Computed values

DFT-r2SCAN run on cobalt-doped ZrO2 in the polar Pca2_1 phase, Co on 3.12% of cation sites with compensating V_O on 1.56% of O sites, zero stress, single Zr31CoO63 SQS, single domain, axis 1 ∥ long axis, axis 3 ∥ P (fluorite reference) (remark: not checked against measurements) finished: 33 component of the piezoelectric strain tensor d = -1.5 pm/V, 31 component of the piezoelectric strain tensor d = -3.8 pm/V, 32 component of the piezoelectric strain tensor d = -3.4 pm/V, 15 component of the piezoelectric strain tensor d = -4.0 pm/V, 24 component of the piezoelectric strain tensor d = 8.8 pm/V, clamped-film piezoelectric coefficient d33,f along c = -3.63 pm/V
DFT-HSE06 run on polar o-Hf0.5Zr0.5O2 co-doped on the cation sublattice with Lu (12.5%) and Ta (12.5%), zero stress, single Hf12Zr12Lu4Ta4O64 SQS, single domain, axis 1 ∥ long axis, axis 3 ∥ P (fluorite reference) (remark: not checked against measurements) finished: 33 component of the piezoelectric strain tensor d = -1.7 pm/V, 31 component of the piezoelectric strain tensor d = -6.0 pm/V, 32 component of the piezoelectric strain tensor d = -1.7 pm/V, 15 component of the piezoelectric strain tensor d = -4.7 pm/V, 24 component of the piezoelectric strain tensor d = 6.6 pm/V, clamped-film piezoelectric coefficient d33,f along c = -3.70 pm/V
DFT-PBEsol run on wurtzite-structure Al0.67Sc0.33N with 6.25% cation-site occupancy by hafnium and 2.08% charge-compensating metal-site vacancies, zero pressure, one Al28Sc16Hf3N48 SQS, single-domain state (remark: the same calculation in r2SCAN+rVV10 missed its lab check) finished: 33 component of the piezoelectric strain tensor d = 40.4 pm/V, 31 component of the piezoelectric strain tensor d = -14.0 pm/V, 15 component of the piezoelectric strain tensor d = -2.0 pm/V, clamped-film piezoelectric coefficient d33,f along c = 18.08 pm/V
DFT (LDA) run on wurtzite GaN with Sr on 4.17% of the cation sites and Si on 4.17% of the cation sites, stress-free, one quasi-random Ga44Sr2Si2N48 cell, single domain (remark: the same calculation in r2SCAN+rVV10 missed its lab check) finished: 33 component of the piezoelectric strain tensor d = 3.0 pm/V, 31 component of the piezoelectric strain tensor d = -1.6 pm/V, 15 component of the piezoelectric strain tensor d = -4.0 pm/V, clamped-film piezoelectric coefficient d33,f along c = 2.12 pm/V
DFT-HSE06 run on (Sr, Hf)-codoped w-GaN with Sr on 12.5% and Hf on 12.5% of cation sites, zero pressure, one Ga36Sr6Hf6N48 SQS, single-domain state (remark: the same calculation in r2SCAN+rVV10 missed its lab check) finished: 33 component of the piezoelectric strain tensor d = 5.6 pm/V, 31 component of the piezoelectric strain tensor d = -2.6 pm/V, 15 component of the piezoelectric strain tensor d = -3.8 pm/V, clamped-film piezoelectric coefficient d33,f along c = 3.58 pm/V
DFT-HSE06 run on Hf0.5Zr0.5O2 with niobium on 12.5% of its cation sites and charge-compensating vacancies on 3.12% of its cation sites, in the polar orthorhombic Pca2_1 phase, zero stress, single Zr14Hf13Nb4O64 SQS, single domain, axis 1 ∥ long axis, axis 3 ∥ P (fluorite reference) (remark: not checked against measurements) finished: 33 component of the piezoelectric strain tensor d = -2.4 pm/V, 31 component of the piezoelectric strain tensor d = -13.5 pm/V, 32 component of the piezoelectric strain tensor d = -3.1 pm/V, 15 component of the piezoelectric strain tensor d = -7.4 pm/V, 24 component of the piezoelectric strain tensor d = 4.2 pm/V, clamped-film piezoelectric coefficient d33,f along c = -5.33 pm/V
DFT-HSE06 run on wurtzite AlN with Sr on 4.17% of the cation sites and Sn on 4.17% of the cation sites, stress-free, one quasi-random Al44Sr2Sn2N48 cell, single domain (remark: the same calculation in r2SCAN+rVV10 missed its lab check) finished: 33 component of the piezoelectric strain tensor d = 6.1 pm/V, 31 component of the piezoelectric strain tensor d = -2.5 pm/V, 15 component of the piezoelectric strain tensor d = -3.4 pm/V, clamped-film piezoelectric coefficient d33,f along c = 4.53 pm/V
r2SCAN+rVV10 run on polar orthorhombic (Pca2_1) Hf0.5Zr0.5O2, Al on 3.12% of cation sites, Ga on 3.12% of cation sites, compensating O vacancies on 1.56% of O sites, zero stress, single Hf15Zr15AlGaO63 SQS, single domain, axis 1 ∥ long axis, axis 3 ∥ P (fluorite reference) (remark: not checked against measurements) finished: 33 component of the piezoelectric strain tensor d = -2.0 pm/V, 31 component of the piezoelectric strain tensor d = -4.4 pm/V, 32 component of the piezoelectric strain tensor d = -2.4 pm/V, 15 component of the piezoelectric strain tensor d = -5.3 pm/V, 24 component of the piezoelectric strain tensor d = 15.3 pm/V, clamped-film piezoelectric coefficient d33,f along c = -3.91 pm/V
DFT-r2SCAN run on barium-doped Hf0.5Zr0.5O2 in the polar Pca2_1 phase, Ba on 3.12% of cation sites with compensating V_O on 1.56% of O sites, zero stress, single Zr16Hf15BaO63 SQS, single domain, axis 1 ∥ long axis, axis 3 ∥ P (fluorite reference) (remark: not checked against measurements) finished: 33 component of the piezoelectric strain tensor d = -1.7 pm/V, 31 component of the piezoelectric strain tensor d = -3.8 pm/V, 32 component of the piezoelectric strain tensor d = -3.1 pm/V, 15 component of the piezoelectric strain tensor d = -4.0 pm/V, 24 component of the piezoelectric strain tensor d = 6.8 pm/V, clamped-film piezoelectric coefficient d33,f along c = -3.69 pm/V
DFT-PBEsol run on wurtzite-structure Al0.75Sc0.25N with 6.25% cation-site occupancy by germanium and 2.08% charge-compensating metal-site vacancies, zero pressure, one Al32Sc12Ge3N48 SQS, single-domain state (remark: the same calculation in r2SCAN+rVV10 missed its lab check) finished: 33 component of the piezoelectric strain tensor d = 16.3 pm/V, 31 component of the piezoelectric strain tensor d = -5.6 pm/V, 15 component of the piezoelectric strain tensor d = -3.3 pm/V, clamped-film piezoelectric coefficient d33,f along c = 10.39 pm/V
DFT-r2SCAN run on polar orthorhombic (Pca2_1) ZrO2, Y on 6.25% of cation sites, Sc on 6.25% of cation sites, compensating O vacancies on 3.12% of O sites, zero stress, single Zr28Y2Sc2O62 SQS, single domain, axis 1 ∥ long axis, axis 3 ∥ P (fluorite reference) (remark: not checked against measurements; a more distorted form of the stress-free polar phase is lower) finished: 33 component of the piezoelectric strain tensor d = -0.9 pm/V, 31 component of the piezoelectric strain tensor d = -0.4 pm/V, 32 component of the piezoelectric strain tensor d = -3.8 pm/V, 15 component of the piezoelectric strain tensor d = -0.6 pm/V, 24 component of the piezoelectric strain tensor d = 10.6 pm/V, clamped-film piezoelectric coefficient d33,f along c = -2.30 pm/V
DFT-HSE06 run on scandium-doped Hf0.5Zr0.5O2 in the polar Pca2_1 phase, Sc on 18.8% of cation sites with compensating V_O on 4.69% of O sites, zero stress, single Hf13Zr13Sc6O61 SQS, single domain, axis 1 ∥ long axis, axis 3 ∥ P (fluorite reference) (remark: not checked against measurements; the polar phase is strongly distorted; a more distorted form of the stress-free polar phase is lower; uncertain, as one strain is very soft; functionals disagree widely) finished: 33 component of the piezoelectric strain tensor d = 5.0 pm/V
DFT-PBEsol run on (Ca, Ge)-codoped w-GaN with Ca on 16.7% and Ge on 16.7% of cation sites, zero pressure, one Ga32Ca8Ge8N48 SQS, single-domain state (remark: the same calculation in r2SCAN+rVV10 missed its lab check) finished: 33 component of the piezoelectric strain tensor d = 4.9 pm/V, 31 component of the piezoelectric strain tensor d = -2.4 pm/V, 15 component of the piezoelectric strain tensor d = -4.5 pm/V, clamped-film piezoelectric coefficient d33,f along c = 3.17 pm/V
DFT-PBEsol run on gadolinium-doped Hf0.5Zr0.5O2 in the polar Pca2_1 phase, Gd on 6.25% of cation sites with compensating V_O on 1.56% of O sites, zero stress, single Hf15Zr15Gd2O63 SQS, single domain, axis 1 ∥ long axis, axis 3 ∥ P (fluorite reference) (remark: not checked against measurements) finished: 33 component of the piezoelectric strain tensor d = -2.5 pm/V, 31 component of the piezoelectric strain tensor d = -1.7 pm/V, 32 component of the piezoelectric strain tensor d = -2.7 pm/V, 15 component of the piezoelectric strain tensor d = -2.6 pm/V, 24 component of the piezoelectric strain tensor d = 8.6 pm/V, clamped-film piezoelectric coefficient d33,f along c = -3.93 pm/V
DFT (LDA) run on wurtzite GaN with Sr on 8.33% of the cation sites and Si on 8.33% of the cation sites, stress-free, one quasi-random Ga40Sr4Si4N48 cell, single domain (remark: the same calculation in r2SCAN+rVV10 missed its lab check) finished: 33 component of the piezoelectric strain tensor d = 4.4 pm/V, 31 component of the piezoelectric strain tensor d = -1.9 pm/V, 15 component of the piezoelectric strain tensor d = -4.6 pm/V, clamped-film piezoelectric coefficient d33,f along c = 3.13 pm/V
DFT-HSE06 run on polar orthorhombic (Pca21) Hf0.5Zr0.5O2 with Ga on 3.12% of the cation sites and Ta on 3.12% of the cation sites, stress-free, one quasi-random Hf15Zr15GaTaO64 cell, single domain, axis 1 the long one and 3 along the polarization as counted from fluorite (remark: not checked against measurements) finished: 33 component of the piezoelectric strain tensor d = -1.7 pm/V, 31 component of the piezoelectric strain tensor d = -6.0 pm/V, 32 component of the piezoelectric strain tensor d = -1.8 pm/V, 15 component of the piezoelectric strain tensor d = -5.0 pm/V, 24 component of the piezoelectric strain tensor d = 7.0 pm/V, clamped-film piezoelectric coefficient d33,f along c = -3.67 pm/V
r2SCAN+rVV10 run on Cd-doped wurtzite ZnO with Cd on 4.17% of cation sites, zero pressure, one Zn46Cd2O48 SQS, single-domain state (remark: this method missed its lab check) finished: 33 component of the piezoelectric strain tensor d = 13.5 pm/V, 31 component of the piezoelectric strain tensor d = -6.7 pm/V, 15 component of the piezoelectric strain tensor d = -15.2 pm/V, clamped-film piezoelectric coefficient d33,f along c = 6.21 pm/V
DFT (LDA) run on (Ca, Ge)-codoped w-AlN with Ca on 8.33% and Ge on 8.33% of cation sites, zero pressure, one Al40Ca4Ge4N48 SQS, single-domain state (remark: the same calculation in r2SCAN+rVV10 missed its lab check) finished: 33 component of the piezoelectric strain tensor d = 7.0 pm/V, 31 component of the piezoelectric strain tensor d = -2.9 pm/V, 15 component of the piezoelectric strain tensor d = -4.3 pm/V, clamped-film piezoelectric coefficient d33,f along c = 4.91 pm/V
DFT (LDA) run on indium-doped HfO2 in the polar Pca2_1 phase, In on 12.5% of cation sites with compensating V_O on 3.12% of O sites, zero stress, single Hf28In4O62 SQS, single domain, axis 1 ∥ long axis, axis 3 ∥ P (fluorite reference) (remark: not checked against measurements) finished: 33 component of the piezoelectric strain tensor d = -2.3 pm/V, 31 component of the piezoelectric strain tensor d = -1.6 pm/V, 32 component of the piezoelectric strain tensor d = -1.3 pm/V, 15 component of the piezoelectric strain tensor d = -0.7 pm/V, 24 component of the piezoelectric strain tensor d = 7.8 pm/V, clamped-film piezoelectric coefficient d33,f along c = -3.25 pm/V
DFT-PBEsol run on (Ca, Sn)-codoped w-GaN with Ca on 12.5% and Sn on 12.5% of cation sites, zero pressure, one Ga36Ca6Sn6N48 SQS, single-domain state (remark: the same calculation in r2SCAN+rVV10 missed its lab check; the gap is narrow, which makes responses unsure) finished: 33 component of the piezoelectric strain tensor d = 5.9 pm/V, 31 component of the piezoelectric strain tensor d = -2.7 pm/V, 15 component of the piezoelectric strain tensor d = -4.5 pm/V, clamped-film piezoelectric coefficient d33,f along c = 3.96 pm/V
DFT-HSE06 run on La-doped wurtzite Al0.83Sc0.17N with La on 12.5% of cation sites, zero pressure, one Al34Sc8La6N48 SQS, single-domain state (remark: the same calculation in r2SCAN+rVV10 missed its lab check) finished: 33 component of the piezoelectric strain tensor d = 14.5 pm/V, 31 component of the piezoelectric strain tensor d = -5.9 pm/V, 15 component of the piezoelectric strain tensor d = -5.6 pm/V, clamped-film piezoelectric coefficient d33,f along c = 8.84 pm/V
DFT-HSE06 run on Gd-doped wurtzite AlN with Gd on 4.17% of cation sites, zero pressure, one Al46Gd2N48 SQS, single-domain state (remark: the same calculation in r2SCAN+rVV10 missed its lab check) finished: 33 component of the piezoelectric strain tensor d = 6.0 pm/V, 31 component of the piezoelectric strain tensor d = -2.5 pm/V, 15 component of the piezoelectric strain tensor d = -3.1 pm/V, clamped-film piezoelectric coefficient d33,f along c = 4.42 pm/V
DFT (LDA) run on polar o-HfO2 co-doped on the cation sublattice with Y (3.12%) and Ta (3.12%), zero stress, single Hf30YTaO64 SQS, single domain, axis 1 ∥ long axis, axis 3 ∥ P (fluorite reference) (remark: not checked against measurements) finished: 33 component of the piezoelectric strain tensor d = -2.6 pm/V, 31 component of the piezoelectric strain tensor d = -1.6 pm/V, 32 component of the piezoelectric strain tensor d = -1.8 pm/V, 15 component of the piezoelectric strain tensor d = -1.6 pm/V, 24 component of the piezoelectric strain tensor d = 7.6 pm/V, clamped-film piezoelectric coefficient d33,f along c = -3.75 pm/V
DFT (LDA) run on wz-AlN alloyed with As at an anion fraction of 8.33%, variable-cell relaxation to zero stress, Al48N44As4 supercell, single-domain state (remark: the same calculation in r2SCAN+rVV10 missed its lab check) finished: 33 component of the piezoelectric strain tensor d = 5.4 pm/V, 31 component of the piezoelectric strain tensor d = -2.1 pm/V, 15 component of the piezoelectric strain tensor d = -3.3 pm/V, clamped-film piezoelectric coefficient d33,f along c = 4.25 pm/V
DFT-PBEsol run on polar o-Hf0.5Zr0.5O2 co-doped on the cation sublattice with In (6.25%) and Ta (6.25%), zero stress, single Hf14Zr14In2Ta2O64 SQS, single domain, axis 1 ∥ long axis, axis 3 ∥ P (fluorite reference) (remark: not checked against measurements) finished: 33 component of the piezoelectric strain tensor d = -2.2 pm/V, 31 component of the piezoelectric strain tensor d = -3.7 pm/V, 32 component of the piezoelectric strain tensor d = -1.9 pm/V, 15 component of the piezoelectric strain tensor d = -3.2 pm/V, 24 component of the piezoelectric strain tensor d = 8.4 pm/V, clamped-film piezoelectric coefficient d33,f along c = -4.01 pm/V
DFT (LDA) run on indium-doped Hf0.5Zr0.5O2 in the polar Pca2_1 phase, In on 12.5% of cation sites with compensating V_O on 3.12% of O sites, zero stress, single Hf14Zr14In4O62 SQS, single domain, axis 1 ∥ long axis, axis 3 ∥ P (fluorite reference) (remark: not checked against measurements; the polar phase is strongly distorted; functionals disagree widely) finished: 33 component of the piezoelectric strain tensor d = -0.2 pm/V, clamped-film piezoelectric coefficient d33,f along c = -0.64 pm/V
DFT (LDA) run on polar orthorhombic (Pca2_1) Hf0.5Zr0.5O2, Y on 3.12% of cation sites, Gd on 3.12% of cation sites, compensating O vacancies on 1.56% of O sites, zero stress, single Hf15Zr15YGdO63 SQS, single domain, axis 1 ∥ long axis, axis 3 ∥ P (fluorite reference) (remark: not checked against measurements) finished: 33 component of the piezoelectric strain tensor d = -3.2 pm/V, 31 component of the piezoelectric strain tensor d = -0.1 pm/V, 32 component of the piezoelectric strain tensor d = -2.8 pm/V, 15 component of the piezoelectric strain tensor d = -1.3 pm/V, 24 component of the piezoelectric strain tensor d = 8.3 pm/V, clamped-film piezoelectric coefficient d33,f along c = -4.26 pm/V
DFT (LDA) run on polar orthorhombic (Pca2_1) Hf0.5Zr0.5O2, La on 12.5% of cation sites, Si on 6.25% of cation sites, compensating O vacancies on 3.12% of O sites, zero stress, single Hf13Zr13La4Si2O62 SQS, single domain, axis 1 ∥ long axis, axis 3 ∥ P (fluorite reference) (remark: not checked against measurements; functionals disagree widely) finished: 33 component of the piezoelectric strain tensor d = 5.0 pm/V, clamped-film piezoelectric coefficient d33,f along c = 2.88 pm/V
DFT-HSE06 run on wurtzite Al0.67Sc0.33N doped with Zn on 6.25% of cation sites and charge-compensated by vacancies on 2.08% of the N sites, zero pressure, one Al29Sc16Zn3N47 SQS, single-domain state (remark: the same calculation in r2SCAN+rVV10 missed its lab check) finished: 33 component of the piezoelectric strain tensor d = 23.6 pm/V, 31 component of the piezoelectric strain tensor d = -8.4 pm/V, 15 component of the piezoelectric strain tensor d = -2.7 pm/V, clamped-film piezoelectric coefficient d33,f along c = 12.88 pm/V
DFT-r2SCAN run on ytterbium-doped HfO2 in the polar Pca2_1 phase, Yb on 6.25% of cation sites with compensating V_O on 1.56% of O sites, zero stress, single Hf30Yb2O63 SQS, single domain, axis 1 ∥ long axis, axis 3 ∥ P (fluorite reference) (remark: not checked against measurements) finished: 33 component of the piezoelectric strain tensor d = -1.5 pm/V, 31 component of the piezoelectric strain tensor d = -3.1 pm/V, 32 component of the piezoelectric strain tensor d = -1.8 pm/V, 15 component of the piezoelectric strain tensor d = -3.0 pm/V, 24 component of the piezoelectric strain tensor d = 6.6 pm/V, clamped-film piezoelectric coefficient d33,f along c = -2.93 pm/V
DFT-HSE06 run on (Sr, Ge)-codoped w-AlN with Sr on 12.5% and Ge on 12.5% of cation sites, zero pressure, one Al36Sr6Ge6N48 SQS, single-domain state (remark: the same calculation in r2SCAN+rVV10 missed its lab check) finished: 33 component of the piezoelectric strain tensor d = 5.1 pm/V, 31 component of the piezoelectric strain tensor d = -2.2 pm/V, 15 component of the piezoelectric strain tensor d = -4.1 pm/V, clamped-film piezoelectric coefficient d33,f along c = 3.70 pm/V
DFT-HSE06 run on (In, Y)-codoped w-AlN with In on 8.33% and Y on 8.33% of cation sites, zero pressure, one Al40In4Y4N48 SQS, single-domain state (remark: the same calculation in r2SCAN+rVV10 missed its lab check) finished: 33 component of the piezoelectric strain tensor d = 6.9 pm/V, 31 component of the piezoelectric strain tensor d = -2.9 pm/V, 15 component of the piezoelectric strain tensor d = -3.7 pm/V, clamped-film piezoelectric coefficient d33,f along c = 4.83 pm/V